| Compound | Case | Theory | Remark | Result |
|---|---|---|---|---|
| silyl-transfer reaction TiF4 + Si2H6 → Ti(SiH3)F3 + SiH3F in the gas phase | - | ωB97M-V//ωB97X-D3(BJ) | not checked against measurements | ΔH_rxn at 298 K 60.2 kJ mol⁻¹; free enthalpy of reaction Δ_rG at 100 °C and 1 bar 52.5 kJ mol⁻¹; free enthalpy of reaction Δ_rG at 200 °C and 1 bar 51.0 kJ mol⁻¹; free enthalpy of reaction Δ_rG at 300 °C and 1 bar 49.6 kJ mol⁻¹; free enthalpy of reaction Δ_rG at 400 °C and 1 bar 48.3 kJ mol⁻¹ |
| gas-phase reaction CH3C(CH3)NCCH → CH3C(CH2)NCCH + H | - | optB88-vdW//PBE0-D3(BJ) | - | enthalpy of reaction at 298 K 341.7 kJ mol⁻¹ |
| the gas-phase reaction SiI3N(CH3)2 → SiI2N(CH3)2 + I | - | ωB97M(2)//PBE0-D3(BJ) | - | enthalpy of reaction at 298 K 289.2 kJ mol⁻¹ |
| gas-phase reaction Ti(NMe2)3(OiPr) → TiH(NMe2)3 + Me2CO | - | PBE0-D3(BJ) | not checked against measurements | enthalpy of reaction at 298 K 215.4 kJ mol⁻¹; reaction entropy change at 298 K, 1 bar 170 J/(mol K) |
| gas-phase reaction AsH2(nPr) → AsH3 + propene | - | ωB97M-V//PBE0-D3(BJ) | not checked against measurements | enthalpy of reaction at 298 K 86.2 kJ mol⁻¹; reaction free energy at 298 K and 1 bar 40 kJ mol⁻¹; reaction free energy at 500 K and 1 bar 9 kJ mol⁻¹; reaction free energy at 700 K and 1 bar -23 kJ mol⁻¹ |
| homogeneous gas reaction in which MoBr4 and AlCl3 swap ligands to yield MoBr3Cl and AlBrCl2 | - | CCSD(T)//ωB97X-D3(BJ) | not checked against measurements | ΔH_rxn at 298 K 11.4 kJ mol⁻¹ |
| gas-phase reaction Sn(NMe2)4 + NH3 → Sn(NH2)(NMe2)3 + HNMe2 | - | CCSD(T)//PBE0-D3(BJ) | not checked against measurements | enthalpy of reaction at 298 K 2.8 kJ mol⁻¹ |
| gas-phase Si2H6 activation by Rh(CH2CHCH2)(CO) through oxidative addition to yield Rh(CH2CHCH2)(SiH3)2(CO) | - | CCSD(T)//ωB97X-D3(BJ) | the same calculation in ωB97M-V missed its lab check on transition metals' reaction enthalpies; the bond is only partly broken in the product | ΔH_rxn at 298 K -177.5 kJ mol⁻¹ |
| the gas-phase reaction Mo(CO)6 → Mo(CO)5 + CO | - | optB88-vdW//PBE0-D3(BJ) | the same calculation in ωB97M-V missed its lab check | enthalpy of reaction at 298 K 166.0 kJ mol⁻¹ |
| gas-phase reaction Mn(Me-amd)2 + H2O → Mn(OH)(Me-amd) + HMe-amd | Me-amd: N,N'-dimethylacetamidinato | CCSD(T)//PBE0-D3(BJ) | not checked against measurements | enthalpy of reaction at 298 K 51.5 kJ mol⁻¹ |
| the gas-phase oxidative addition Rh(acac)(CO) + CH3CH2I → Rh(C2H5)(acac)I(CO) | acac: acetylacetonate | PBE0-D3(BJ)//ωB97X-D3(BJ) | the same calculation in ωB97M-V missed its lab check on transition metals' reaction enthalpies | ΔH_rxn at 298 K -167.2 kJ mol⁻¹ |
| the gas-phase reaction IrCl(cod) + SiH4 → IrH(cod) + SiH3Cl | cod: 1,5-cyclooctadiene | ωB97M-V//PBE0-D3(BJ) | not checked against measurements | enthalpy of reaction at 298 K 47.4 kJ mol⁻¹; reaction free energy at 298 K and 1 bar 43 kJ mol⁻¹; reaction free energy at 500 K and 1 bar 38 kJ mol⁻¹; reaction free energy at 700 K and 1 bar 34 kJ mol⁻¹ |
| the gas-phase reaction HfCp2Me2 + HF → HfCp2MeF + CH4 | - | r2SCAN-D4//PBE0-D3(BJ) | - | enthalpy of reaction at 298 K -222.8 kJ mol⁻¹ |
| the gas-phase protolysis WO2Cl2 + HCOOH → WO2(HCOO)Cl + HCl | - | ωB97M-V//ωB97X-D3(BJ) | this method missed its lab check on transition metals' reaction enthalpies | ΔH_rxn at 298 K 12.2 kJ mol⁻¹; free enthalpy of reaction Δ_rG at 100 °C and 1 bar 22.2 kJ mol⁻¹; free enthalpy of reaction Δ_rG at 200 °C and 1 bar 25.0 kJ mol⁻¹; free enthalpy of reaction Δ_rG at 300 °C and 1 bar 27.6 kJ mol⁻¹; free enthalpy of reaction Δ_rG at 400 °C and 1 bar 30.1 kJ mol⁻¹ |
| gas-phase reaction Ru(acac)3 + H2O → Ru(OH)(acac)2 + Hacac | acac: acetylacetonato | ωB97M(2)//PBE0-D3(BJ) | not checked against measurements | enthalpy of reaction at 298 K 151.8 kJ mol⁻¹ |
| gas-phase reaction BH2(OtBu) → BH + tBuOH | - | ωB97M-V//PBE0-D3(BJ) | not checked against measurements | enthalpy of reaction at 298 K 494.2 kJ mol⁻¹; reaction free energy at 298 K and 1 bar 450 kJ mol⁻¹; reaction free energy at 500 K and 1 bar 419 kJ mol⁻¹; reaction free energy at 700 K and 1 bar 388 kJ mol⁻¹ |
| the gas-phase protolysis HfI4 + CH3OH → Hf(CH3O)I3 + HI | - | CCSD(T)//ωB97X-D3(BJ) | the same calculation in ωB97M-V missed its lab check on transition metals' reaction enthalpies | ΔH_rxn at 298 K -23.2 kJ mol⁻¹ |
| gas-phase reaction SiCl3OCH3 → SiHCl3 + HCHO | - | RPBE//PBE0-D3(BJ) | - | enthalpy of reaction at 298 K 152.8 kJ mol⁻¹ |
| gas-phase oxidative addition Rh(MeCp) + H2O → RhH(MeCp)(OH) | - | PBE0-D3(BJ)//ωB97X-D3(BJ) | the same calculation in ωB97M-V missed its lab check on transition metals' reaction enthalpies | ΔH_rxn at 298 K -110.1 kJ mol⁻¹ |
| gas-phase reaction SnH3(OH) → SnH2 + H2O | - | CCSD(T)//PBE0-D3(BJ) | not checked against measurements | enthalpy of reaction at 298 K 84.1 kJ mol⁻¹ |
| gas-phase reaction Al(CH3)ClI → AlClI + CH3 | - | r2SCAN+rVV10//PBE0-D3(BJ) | not checked against measurements | enthalpy of reaction at 298 K 314.3 kJ mol⁻¹ |
| the gas-phase reaction SiBr3N(CH3)2 → SiBr2N(CH3)2 + Br | - | rev-vdW-DF2//PBE0-D3(BJ) | not checked against measurements | enthalpy of reaction at 298 K 353.3 kJ mol⁻¹ |
| the gas-phase reaction Nb(NtBu)(OtBu)3 → Nb(NtBu)(OH)(OtBu)2 + Me2C=CH2 | - | ωB97M-V//PBE0-D3(BJ) | not checked against measurements | enthalpy of reaction at 298 K 78.2 kJ mol⁻¹; reaction free energy at 298 K and 1 bar 18 kJ mol⁻¹; reaction free energy at 500 K and 1 bar -26 kJ mol⁻¹; reaction free energy at 700 K and 1 bar -70 kJ mol⁻¹ |
| gas-phase reaction Cu(hfac)2 → Cu(hfac) + hfac | hfac: hexafluoroacetylacetonate | ωB97M(2)//PBE0-D3(BJ) | not checked against measurements | enthalpy of reaction at 298 K 288.2 kJ mol⁻¹ |
| gas-phase reaction Lu(NEtMe)3 → LuH(NEtMe)2 + MeN=CHMe | - | ωB97M-V//PBE0-D3(BJ) | not checked against measurements | enthalpy of reaction at 298 K 173.1 kJ mol⁻¹; reaction free energy at 298 K and 1 bar 114 kJ mol⁻¹; reaction free energy at 500 K and 1 bar 71 kJ mol⁻¹; reaction free energy at 700 K and 1 bar 28 kJ mol⁻¹ |
| the gas-phase protolysis Ir(acac)(CO)2 + HCOOH → Ir(HCOO)(CO)2 + Hacac | Hacac: acetylacetone (enol), acac: acetylacetonate | PBE0-D3(BJ)//ωB97X-D3(BJ) | the same calculation in ωB97M-V missed its lab check on transition metals' reaction enthalpies | ΔH_rxn at 298 K 50.5 kJ mol⁻¹ |
| gas-phase reaction BH2(NiPr2) → BH2(NHiPr) + propene | - | CCSD(T)//PBE0-D3(BJ) | not checked against measurements | enthalpy of reaction at 298 K 67.9 kJ mol⁻¹ |
| the gas-phase reaction Cu(acac)2 + NH3 → Cu(NH2)(acac) + Hacac | acac: acetylacetonato | ωB97M(2)//PBE0-D3(BJ) | not checked against measurements | enthalpy of reaction at 298 K 102.1 kJ mol⁻¹ |
| gas-phase reaction Al(Me-amd)Cl2 → Al(CH3)Cl2 + CH3NCNCH3 | Me-amd: N,N'-dimethylacetamidinate | rev-vdW-DF2//PBE0-D3(BJ) | not checked against measurements | enthalpy of reaction at 298 K 260.1 kJ mol⁻¹ |
| the gas-phase reaction Hacac → CH3C(O)CHC(CH2)OH + H | Hacac: acetylacetone (enol) | ωB97M(2)//PBE0-D3(BJ) | not checked against measurements | enthalpy of reaction at 298 K 387.3 kJ mol⁻¹ |
| insertion reaction SiCl4 + SiF2 → SiCl3SiClF2 in the gas phase | - | PW6B95-D3(BJ)//ωB97X-D3(BJ) | - | ΔH_rxn at 298 K -132.1 kJ mol⁻¹ |
| gas-phase oxidative addition Ir(MeCp) + H2O → IrH(MeCp)(OH) | - | r2SCAN-D4//ωB97X-D3(BJ) | the same calculation in ωB97M-V missed its lab check on transition metals' reaction enthalpies; strong spin-orbit coupling is left out | ΔH_rxn at 298 K -285.2 kJ mol⁻¹ |